Simulation summary

At the DFT (r2SCAN) level, tetragonal Pd5LaCaSb2 (P4/mmm) shows an antimony 5s occupation number per atom of 1.5, a centre of gravity of the occupied Sb 5s states with respect to the Fermi energy of -10.45 eV, an antimony 5p occupation number per atom of 3.5 and a centre of gravity of the occupied Sb 5p states with respect to the Fermi energy of -3.94 eV.

At the r2SCAN+rVV10 level, Ra5GeBr5 (C2/m) shows a density of states at the Fermi level with spin-orbit coupling of 0.35 per eV per atom.

At the DFT (r2SCAN) level, monoclinic ZrHfC (C2/m) shows a modulus of elasticity in shear of 47.4 GPa, an elastic modulus (E) of 127 GPa, a Poisson's ratio of 0.34, a mass per unit volume of 9.19 g/cm3, a bulk modulus −V(∂P/∂V) of 133 GPa and an elastic anisotropy index Aᵁ of 24.

According to DFT (r2SCAN), monoclinic Al2GaInO6 (C2/c) has a mean Bader charge on indium atoms of 1.99 e, a mean Bader charge on gallium atoms of 1.92 e, a mean Bader charge on aluminum atoms of 2.58 e and a mean Bader charge on oxygen atoms of -1.51 e.

At the DFT (r2SCAN) level, orthorhombic Al3PtLa (Pnma) shows a density of states at the Fermi level with spin-orbit coupling of 0.36 per eV per atom and an E_coh (SOC) of 4.83 eV atom⁻¹.

At the DFT (r2SCAN) level, monoclinic Ir2Ni6Si (C2/m) shows a mean Bader charge on nickel atoms of 0.10 e, a mean Bader charge on iridium atoms of -0.84 e and a mean Bader charge on silicon atoms of 1.10 e.

At the DFT (r2SCAN) level, NbCo9Al2 (P4/mmm) shows a niobium 4d occupation number per atom of 4.4, a centre of gravity of the occupied Nb 4d states with respect to the Fermi energy of -3.30 eV, a cobalt 3d occupation number per atom of 7.8, a centre of gravity of the occupied Co 3d states with respect to the Fermi energy of -2.87 eV, an aluminum 3p occupation number per atom of 2.7 and a centre of gravity of the occupied Al 3p states with respect to the Fermi energy of -4.25 eV.

According to DFT (r2SCAN), Rb2KTl3F6 (C2/m) has an energy spacing of the two uppermost valence bands of 0.00 eV.

According to r2SCAN+rVV10, monoclinic InS (C2/m) has a C44 of 18.2 GPa, a C55 of 27.1 GPa, a C66 of 27.3 GPa, a C15 of -3.8 GPa, a C25 of -11.5 GPa and a C35 of 10.7 GPa.

At the r2SCAN+rVV10 level, triclinic C16H15NO3 (P-1) shows an effective electron mass at 7° to the [110] direction of 15 m_0 and an electron effective mass at 8° from the normal to the ab plane of 24 m_0.

At the DFT (r2SCAN) level, monoclinic Ni3LaAs2 (C2/m) shows a mean La Bader volume of 21.5 Å³, a mean Ni Bader volume of 12.4 Å³ and a mean As Bader volume of 19.3 Å³.

According to r2SCAN+rVV10, orthorhombic C5H4O3N2 (Cmc21) has a mean Bader charge on carbon atoms of 0.99 e, a mean Bader charge on hydrogen atoms of 0.35 e, a mean Bader charge on oxygen atoms of -1.22 e and a mean Bader charge on nitrogen atoms of -1.34 e.

At the DFT (r2SCAN) level, monoclinic Pt2ZnNa2O6 (C2/m) shows a mean Na Bader volume of 8.1 Å³, a mean Zn Bader volume of 9.1 Å³, a mean Pt Bader volume of 13.1 Å³ and a mean O Bader volume of 13.3 Å³.

At the DFT (r2SCAN) level, tetragonal Ga2PtIrCa (P4/nmm) shows a distance between the nearest iridium and gallium atoms of 2.47 Å, a distance between the nearest platinum and gallium atoms of 2.49 Å and a distance between the nearest calcium and iridium atoms of 3.18 Å.

At the DFT (r2SCAN) level, cubic Be13U (Fm-3c) shows a 6d-projected local density of states at the Fermi level per eV per uranium atom of 0.43 and a 5f-projected local density of states at the Fermi level per eV per uranium atom of 1.04.

At the r2SCAN+U level, Li2Co(SO4)2 (P21/c) shows a C11 of 111 GPa, a C12 of 44.9 GPa, a C13 of 32.4 GPa, a C22 of 93.6 GPa, a C23 of 30.8 GPa and a C33 of 79.1 GPa.

At the r2SCAN shifted to the HSE06 gap + SOC level, CsP2IO8 (C2/m) shows a long-wavelength refractive index of 1.89, an optical permittivity ε_opt of 3.57, a refractive index n (λ = 589 nm) of 1.97, a long-wavelength birefringence of 0.094, a birefringence at a wavelength of 589 nm of 0.119 and an Abbe value of 14.

At the DFT (r2SCAN) level, tetragonal Al3Pt4Y2Si (P-4m2) shows an atomic volume of 17.9 Å³ per atom.

According to r2SCAN+rVV10, orthorhombic ReSe2Cl12 (Fdd2) has a m_e* along a of 8.9 m_0 and an electron effective mass m_e* along the b direction of 9.3 m_0.

At the DFT (r2SCAN) level, rhombohedral AlZn2Ag4Ca (R-3m) shows a reflectance at 450 nm of 64 %, a reflectance at 550 nm of 65 %, a reflectance at 633 nm of 75 % and a reflectance at 650 nm of 77 %.

At the r2SCAN shifted to the HSE06 gap level, monoclinic RaPuP2O8 (C2/c) shows a direct-transition absorption onset at α = 1 × 10⁴ cm⁻¹ of 3.31 eV, a calculated excess of the optical onset over the energy gap of 0.05 eV, a direct-transition absorption onset at α = 10 × 10⁴ cm⁻¹ of 4.37 eV, a coefficient of direct absorption for 589 nm light of 0.00 per μm and an ideal PCE at 0.5 μm absorber thickness (direct transitions only) of 2.0 %.

According to r2SCAN+rVV10, monoclinic Sc2Ag3YTe6 (C2/m) has an atomic volume of 27.2 Å³ per atom.

According to r2SCAN+U+rVV10 shifted to the HSE06 gap, monoclinic WMnO4 (C2/c) has a direct-transition absorption onset at α = 1 × 10⁴ cm⁻¹ of 3.68 eV, a calculated excess of the optical onset over the energy gap of 0.35 eV, a direct-transition absorption onset at α = 10 × 10⁴ cm⁻¹ of 4.01 eV, a coefficient of direct absorption for 589 nm light of 0.00 per μm and an ideal PCE at 0.5 μm absorber thickness (direct transitions only) of 0.8 %.

At the r2SCAN+rVV10 level, monoclinic FeNi2Te3 (P21/m) shows an atomic volume of 21.2 Å³ per atom.